- Ba₂CaHfZr₂O₉ in Amm2: r2SCAN meta-GGA (remark: doubtful: it includes the strain energy of another functional's geometry) energy of mixing ΔE_mix (reference states: Ba₂CaHf₃O₉ and Ba₂CaZr₃O₉, both in space group Amm2) -0.31 meV per atom